DFT results

Q: What does LDA give for H4 K1 Na3 (Pm-3m)?
A: The Debye temperature derived from elastic moduli is 456.9 K.

Task: estimate the optB88-vdW result for Ir substituting for Si in Ni3Si (Pm-3m) (1 in 8).
Answer: density of states within about 0.4 eV of the Fermi energy 0.890 states/eV per atom

Task: estimate the HSE result for the Se_{Bi}^{×} defect in Bi1 La1 Se4 Tl2 (P2/m) (32-atom cell, chemical potentials of the pure elements) (remark: doubtful: it includes the strain energy of another functional's geometry).
Answer: E_form 3.00 eV

Q: What does r²SCAN give for the (100) surface plane of Ga1 Mg2 Pt1 Sr1 (I4mm) (6.6 Å thick layer)?
A: The average nearest-neighbor distance ⟨dNN⟩ is 2.703 Å, the film thickness measured between the outermost atomic centers is 4.657 Å and the separation of the closest pair of atoms is 2.443 Å.

Q: What does r²SCAN give for the La_{Ca}^{×} defect in Ca1 La1 Zn1 (I4mm) (calculated in a cell of 27 atoms)?
A: The average outward displacement of the defect's nearest neighbors is 0.129 Å and the maximum host-atom displacement is 0.170 Å.

Q: What does HSE give for the P_{Te} defect in Au1 Sb1 Te1 (C2/c) (1 of 12 replaced)?
A: The calculated widest band gap in the vicinity of the Fermi level is 0.565 eV and the calculated HOMO-LUMO gap is 0.000 eV.

Task: estimate the r²SCAN result for the V_{Al}^{×} defect (site 1 of 3) in Al4 Si1 Sr2 Zn3 (P-4m2) (calculated in a cell of 30 atoms).
Answer: average outward displacement of the defect's nearest neighbors -0.047 Å and maximum host-atom displacement 0.103 Å

Q: What does r²SCAN give for C1 Hf2 (Fd-3m)?
A: The a is 9.244 Å, the crystallographic density Dx is 12.41 g/cm3, the average nearest-neighbor distance ⟨dNN⟩ is 2.261 Å and the separation of the closest pair of atoms is 2.261 Å.

Task: estimate the DD-r2SCANH result for O1 Ra1 (Fm-3m).
Answer: calculated widest band gap in the vicinity of the Fermi level 3.925 eV and calculated HOMO-LUMO gap 3.925 eV

Q: What does r²SCAN give for Ga1 In4 P4 Sb1 (Imm2) (remark: doubtful)?
A: The hole effective mass mh* harmonically averaged over directions is 0.134 mₑ.

Q: What does GGA-PBEsol give for the V_{Ti}^{×} defect (site 4 of 5) in Hf3 Si8 Ti5 (Pm) (calculated in a cell of 32 atoms)?
A: The density of states within about 0.4 eV of the Fermi energy is 0.439 states/eV per atom.

Task: estimate the r²SCAN result for the (110) surface plane of Al3 Mn2 Ni1 (P4/mmm) (7.8 Å thick layer).
Answer: E_vac − EF 4.56 eV

Q: What does SevenNet-0 (machine-learned potential) give for Al1 Mn3 Nb2 (P6_3/mmc)?
A: The lowest optical phonon frequency at Γ (imaginary shown as negative) is 75.85 cm⁻¹.

Q: What does r2SCAN+SOC give for the (001) surface of YIrGa (Pnma) (7.7 Å film)?
A: The density of states within about 0.2 eV of the Fermi energy is 0.777 states/eV per atom.

Task: estimate the vdW-DF2 result for the Se_{N} defect (site 3 of 4) in C2 Hf3 N4 Ti3 (P4mm) (1 of 16 replaced) (remark: doubtful: it includes the strain energy of another functional's geometry).
Answer: substitution energy E_sub 3.59 eV

Task: estimate the r²SCAN result for the (100) surface plane of Cu2 La1 P2 (P4/nmm) (6.3 Å thick layer).
Answer: average nearest-neighbor distance ⟨dNN⟩ 2.478 Å, film thickness measured between the outermost atomic centers 4.636 Å and separation of the closest pair of atoms 2.318 Å

Q: What does GGA-PBEsol give for the Ge_{I} defect in F2 I1 K1 O2 (Pca2_1) (1 of 4 replaced)?
A: The net magnetic moment of the simulation cell (spin only) is 1 μ_B and the largest local spin magnetic moment μ_spin is 0.231 μ_B.

Q: What does AK13 give for Al1 N3 Sc2 (C2/m)?
A: The calculated E_gap is 1.14 eV.

Task: estimate the HSE12 result for the (11-20) surface plane of Cu1 La1 S2 (P3m1) (8.1 Å thick layer).
Answer: ionization energy 4.83 eV

Task: estimate the r²SCAN result for Cu1 O6 Ta1 V1 (P1) (remark: not the ground state; doubtful: it includes the strain energy of another functional's geometry).
Answer: mixing energy relative to CuV2O6 and CuTa2O6 in the P-1 structure 19.90 meV per atom

Task: estimate the PET-OMAD-S (machine-learned potential) result for the V_{N}^{×} defect (site 4 of 5) in C1 Hf3 N5 Zr3 (Pmm2) (24-atom cell, chemical potentials of the pure elements).
Answer: E_form 3.44 eV

Q: What does r²SCAN give for the (100) surface plane of Nb2 O8 Ti1 V1 (Cmmm) (9.9 Å thick layer)?
A: The average nearest-neighbor distance ⟨dNN⟩ is 1.918 Å, the film thickness measured between the outermost atomic centers is 8.978 Å and the separation of the closest pair of atoms is 1.787 Å.

Task: estimate the GGA-PBEsol result for Al1 La3 S6 (R3).
Answer: Hill shear modulus 20.17 GPa, VRH Young's modulus 54.40 GPa, mixing energy relative to La2S3 and Al2S3 in the R-3c structure 62.75 meV per atom, VRH Poisson's ratio 0.349, speed of sound (longitudinal, polycrystalline) 4.504 km s⁻¹ and polycrystalline transverse sound velocity 2.170 km s⁻¹

Q: What does r²SCAN give for the Te_{B} defect in As4 B1 Ga3 (P1) (1 of 4 replaced)?
A: The calculated widest band gap in the vicinity of the Fermi level is 0.302 eV and the calculated HOMO-LUMO gap is 0.302 eV.